DFT results

Formula; Symmetry; Case; Functional; Remark; Formation energy [eV]
monoclinic ordered Sn0.75Ge0.25Se2; No. 12; neutral point defect V(Sn) (site 1 of 2), vs. pure elements, 24 atoms/cell; PBE+D3(BJ); -; 2.96
rhombohedral BiSbSeTe2; No. 160; neutral point defect Bi(Sb), vs. pure elements, 35 atoms/cell; PET-MAD-S 1.6+D3(BJ) (machine-learned potential); -; -0.40
trigonal Ga3As2Sb; No. 156; neutral point defect Sb(As) (site 2 of 4), vs. pure elements, 36 atoms/cell; rSCAN; doubtful: it includes the strain energy of another functional's geometry; 0.31
C15 ZrMo2; -; neutral point defect V(Zr), 24-atom supercell, Zr-rich conditions; PET-MAD-S 1.6 (machine-learned potential); -; 4.28
Co3O4; Fd-3m; neutral Co vacancy (6-fold site), 28-atom cell, O-rich; DFT-PBEsol; -; -0.50
trigonal ordered W0.5Mo0.5Al5; No. 149; neutral point defect V(Al) (site 4 of 5), vs. pure elements, 36 atoms/cell; DFT-PBEsol; -; 2.04
TiW2CN2; P-6m2; neutral C-on-N antisite, 24-atom cell, from the pure elements; PET-OMat-S (machine-learned potential); -; 1.41
Cd2PI; P3m1; neutral Cd vacancy (4-fold site), 36-atom cell, from the pure elements; MACE-MPA-0 (machine-learned potential); -; 0.40
MgGeN2; R-3m; neutral Mg vacancy, 28-atom cell, from the pure elements; PET-MAD-S 1.6 (machine-learned potential); -; 4.94
ScNbS2Se2; P3m1; neutral S-on-Se antisite (next to 3 Sc), 24-atom cell, from the pure elements; DFT (LDA); doubtful: it includes the strain energy of another functional's geometry; -0.25
orthorhombic ordered W0.5Mo0.5Si2; No. 65; neutral point defect V(Mo), vs. pure elements, 36 atoms/cell; DFT-r2SCAN; doubtful: it includes the strain energy of another functional's geometry; 3.85
orthorhombic Nb2WVO8; No. 35; neutral point defect v(Nb) (site 2 of 2), vs. pure elements, 24 atoms/cell; DFT-r2SCAN; "not the ground state; doubtful: it includes the strain energy of another functional's geometry"; 4.23
trigonal HfZrTiN3; No. 156; neutral point defect V(N) (next to 3 Hf and 3 Ti), vs. pure elements, 24 atoms/cell; DFT-PBEsol; -; 3.33
rhombohedral SnGeSTe; No. 160; neutral point defect Ge(Sn), vs. pure elements, 28 atoms/cell; DFT (LDA); doubtful: it includes the strain energy of another functional's geometry; 0.57
monoclinic Mo4S4SeTe3; No. 6; neutral point defect Se(Te) (site 3 of 3), vs. pure elements, 24 atoms/cell; PBE+D3(BJ); -; -0.62
monoclinic La2O3; No. 12; neutral point defect La(i), -2.4% biaxial (10-10) strain, 30-atom supercell, O-rich conditions; DFT-PBEsol; doubtful: it includes the strain energy of another functional's geometry; 14.19